- Nb2SSe3 (P-6m2): LDA (remark: doubtful) DOS near E_F (about ±0.4 eV) 0.720 states/eV per atom